## Ag8Os13Te26 (space group C2/m), gap: HSE06, wavelength: 365, period: 100, width: 30, height: 150
r2SCAN+rVV10, with independent particles results
n_film(365 nm): 3.46
k (film, λ = 365 nm): 2.36

## (SF3)(BF4) (space group P6_3mc), (11-23) facet
r2SCAN+D3 results
surface energy σ: 0.2 J m⁻²